Computed values

* H2 molecule at an interstitial site in amorphous InGaZnO with an In:Ga:Zn ratio of 1:4:1, mean over sites beside voids: HSE (remark: a learned potential made the glass; not checked against measurements) minimum activation energy for a single H2 diffusion jump in the 0 charge state 1.12 eV, lowest elementary-step barrier from H2 to a metal-bound hydrogen atom and a hydroxyl group in the 0 charge state 0.79 eV
* CaSi (Cmcm), randomly placed Ca vacancies, 6.2 per 100 lattice sites, or 12% of the Ca sites: GGA-PBEsol calculated density 2.29 g/cm3, ΔV/V0 vs. the defect-free crystal with equal site count (uncertainty ≥ 0.5 percentage points) -0.5 %